Simulation summary

| formula | case | functional | interatomic distance r(Si-O) for the bond to the departing group [Å] | new-bond length d(Si–F) [Å] | angle between the newly formed bond and the leaving-group bond [degrees] |
|---|---|---|---|---|---|
| intermediate 1 in the scission of the Si-O bond of SiO₂ (cluster model Si(OSiH₃)₃-OSiH₃) by the HF₂⁻ anion in an aqueous medium | 3 further explicit waters, etchant at 1 mol/L, associative path; at this point: adduct | B3LYP-D4/C-PCM | 1.764 | 1.748 | 179 |